Simulation summary

the aqueous cleavage of the Si-N bond of Si(NHSiH3)2F-NHSiH3 (a cluster model of silicon nitride) by water (helped by H2SO4), 3 further explicit waters, etchant at 1 mol/L, its parts already together, associative path | LC-ωPBE-D3(BJ)/SMD//B3LYP-D4 (remark: this method missed its lab check; another of the molecules may react from a side branch more easily; ωB97M-V's Si-N barriers are far below those from measured etch rates) | Gibbs energy barrier at 25 °C (largest rise from the reactants or any minimum reached first, even off the path) 35.9 kJ/mol | log10 of the Eyring rate per bond in s⁻¹ (25 °C, 1 mol/L of preassociated etchant) 6.5
the aqueous cleavage of the Si-C bond of SiF3-C2H5 (a cluster model of a low-k film, as made or after a plasma) by HF2⁻, 3 further explicit waters, etchant at 1 mol/L, an alternative to the lowest path found, associative path | ωB97M-V/SMD//B3LYP-D4 (remark: this method missed its lab check) | Gibbs energy barrier at 25 °C (largest rise from the reactants or any minimum reached first) 121.2 kJ/mol
Si–O bond cleavage in Si(OSiH₃)F₂-OSiH₃ (a cluster model of SiO₂) by F⁻ in aqueous solution, no extra explicit waters, [etchant] = 1 mol/L, by an associative mechanism | DLPNO-CCSD(T)/CBS//B3LYP-D4 plus ωB97M-V/SMD solvation (remark: this method missed its lab check; rough, as its top isn't a saddle; with so few waters the barrier may be far off) | Gibbs energy barrier at 25 °C (largest rise from the reactants or any minimum reached first) 115.6 kJ/mol | log10 of the Eyring rate per bond in s⁻¹ (25 °C, 1 mol/L of etchant) -7.5
aqueous Si-Ge scission with HF as the etching species (SiF₃-Ge(SiH₃)₃ cluster for SiGe), 3 additional explicit water molecules, 1 M etchant, associative mechanism | ωB97M-V/C-PCM//B3LYP-D4 (remark: this method missed its lab check; B3LYP-D4 and ωB97M-V disagree, so the saddle may be misplaced; ωB97M-V's barriers for Ge and SiGe are far above those from measured etch rates) | Gibbs energy barrier at 25 °C (largest rise from the reactants or any minimum reached first) 80.4 kJ/mol | log10 of the Eyring rate per bond in s⁻¹ (25 °C, 1 mol/L of etchant) -1.3